rhombohedral Pt2NiAl3 (space group R3m, No. 160), (11-20) biaxial strain, ε = +1%
functional: SevenNet-l3i5 (machine-learned potential)
remark: without LO-TO splitting
highest Γ-point phonon frequency: 298 cm-1